Calculated properties

[r²SCAN] tetragonal LaTiPt₂Al [I4̄m2, tetragonal]: La 5d partial density of states at the Fermi level per eV per La atom = 0.91, La 4f partial density of states at the Fermi level per eV per La atom = 0.12, Ti 3d partial density of states at the Fermi level per eV per Ti atom = 1.90, Pt 5d partial density of states at the Fermi level per eV per Pt atom = 0.29, Al 3p partial density of states at the Fermi level per eV per Al atom = 0.62
[r²SCAN] monoclinic Sc₆Te₃Se₂S [C2/m, monoclinic]: Sc 3d partial density of states at the Fermi level per eV per Sc atom = 0.23, Te 5s partial density of states at the Fermi level per eV per Te atom = 0.001, Te 5p partial density of states at the Fermi level per eV per Te atom = 0.013, Se 4p partial density of states at the Fermi level per eV per Se atom = 0.007, S 3p partial density of states at the Fermi level per eV per S atom = 0.003
[r²SCAN] orthorhombic La₃Co₂Ge₂ [Immm, orthorhombic]: worst-axis resistivity scaling figure of merit ρ0 × λ = 34.2 ×10⁻¹⁶ Ω m², transport spin polarisation = 2 %
[r²SCAN+rVV10] monoclinic Ba₄UN₄ [C2/m, monoclinic]: total magnetic moment per atom = 0.0 Bohr magnetons per atom